formula  space group  case  theory  result
hexagonal HfWN2  P-6m2  under biaxial strain of -1% in the (10-10) plane  SevenNet-l3i5 (machine-learned potential)  E_strained − E_unstrained 3.097 meV per atom; avg. in-plane stress (+ = tension) -4.278 GPa
Mo2SSe3  -  2D sheet, strained +1.5% along both in-plane axes  PET-OMAD-S+D3(BJ) (machine-learned potential)  E_strained − E_unstrained 6.246 meV per atom; mean in-plane 2D stress (positive = tensile) 2.195 N/m
Nb4CN3  P-3m1  -1.6% biaxial strain in the (11-20) plane  PET-MAD-S 1.6 (machine-learned potential)  E_strained − E_unstrained 10.19 meV per atom; avg. in-plane stress (+ = tension) -9.547 GPa
SrNbSbS6  P312  +3% uniaxial strain along [0001]  DFT (LDA)  E_strained − E_unstrained 1.955 meV per atom; uniaxial stress (+ tensile, − compressive) 0.859 GPa
hexagonal Ge3Si3N8  P-6  under uniaxial strain of -2% in the [11-20] direction  DFT-PBEsol  E_strained − E_unstrained 3.588 meV per atom; uniaxial stress (+ tensile, − compressive) -4.922 GPa
BN  -  2D sheet, strained +1.5% along both in-plane axes  MS2  E_strained − E_unstrained 12.97 meV per atom; mean in-plane 2D stress (positive = tensile) 5.195 N/m
MoSTe  R3m  +3% biaxial strain in the (0001) plane  DFT (LDA)  E_strained − E_unstrained 24.05 meV per atom; avg. in-plane stress (+ = tension) 6.043 GPa
Ca3AsPO8  R3m  +1% uniaxial strain along [11-20]  PET-OMAD-S (machine-learned potential)  E_strained − E_unstrained 0.048 meV per atom; uniaxial stress (+ tensile, − compressive) 0.746 GPa
orthorhombic SnSi5  Imm2  under biaxial strain of -3% in the (001) plane  PET-OMAD-S (machine-learned potential)  E_strained − E_unstrained 15.31 meV per atom; avg. in-plane stress (+ = tension) -3.861 GPa
orthorhombic Si3Ge2C3  Cmm2  under biaxial strain of +0.75% in the (001) plane  PET-MAD-S 1.6 (machine-learned potential)  E_strained − E_unstrained 1.363 meV per atom; avg. in-plane stress (+ = tension) 2.109 GPa
cubic W  Im-3m  ε_biax = +1.5% in the (110) plane, all other strains zero  PET-MAD-S 1.6 (machine-learned potential)  E_strained − E_unstrained 11.68 meV per atom; avg. in-plane stress (+ = tension) 7.663 GPa
orthorhombic SiGe  Amm2  under biaxial strain of +1.2% in the (100) plane  DFT-PBE  E_strained − E_unstrained 3.377 meV per atom; avg. in-plane stress (+ = tension) 2.014 GPa